Simulation summary

Q: What does r2SCAN-D4/SMD//B3LYP-D4 with no outer waters give for the aqueous conversion of [Pb(C2H3O2)(H2O)3]⁺ (roughly square pyramidal, singlet, ligand bound by 2 carboxyl O) to [Pb(C2H3O2)(H2O)2]⁺ (pyramidal, with the ion at the apex, singlet, ligand bound by 2 carboxyl O) (balanced by liquid water; ligand, in any protonation state: acetate) (remark: not checked against measurements)?
A: The change in standard Gibbs free energy at 25 °C is 3.9 kJ/mol.

Task: estimate the LC-ωPBE-D3(BJ)/SMD//B3LYP-D4 with no outer waters result for the aqueous conversion of [VO(C2H5NO2)(OH)2(H2O)2]⁺ (distorted octahedral, singlet, ligand bound by 1 carboxyl O, protonated at amine N) to [VO2(C2H5NO2)(H2O)2]⁺ (trigonal bipyramidal, singlet, ligand bound by 1 carboxyl O, protonated at amine N) (balanced by liquid water; ligand, in any protonation state: glycinate) (remark: not checked against measurements).
Answer: change in standard Gibbs free energy at 25 °C -15.5 kJ/mol

Q: What does PBE0-D3(BJ)/SMD//B3LYP-D4 with no outer waters give for the aqueous conversion of [Cr(C2H6O7P2)(H2O)4]⁺ (octahedral, quartet, ligand bound by 2 phosphoryl O, protonated at alcohol O and phosphoryl O ×2) to [Cr(C2H6O7P2)(H2O)5]⁺ (octahedral, quartet, ligand bound by 1 phosphoryl O, protonated at alcohol O and phosphoryl O ×2) (balanced by liquid water; ligand, in any protonation state: 1-hydroxyethane-1,1-diphosphonate) (remark: not checked against measurements)?
A: The change in standard Gibbs free energy at 25 °C is 37.2 kJ/mol.

Q: What does r2SCAN-D4/SMD//B3LYP-D4 with no outer waters give for the aqueous conversion of [ZnF2(OH)(H2O)]⁻ (tetrahedral, singlet) to [ZnF2(OH)]⁻ (trigonal planar, singlet) (stoichiometry completed with H₂O(l)) (remark: not checked against measurements)?
A: The change in standard Gibbs free energy at 25 °C is 19.6 kJ/mol.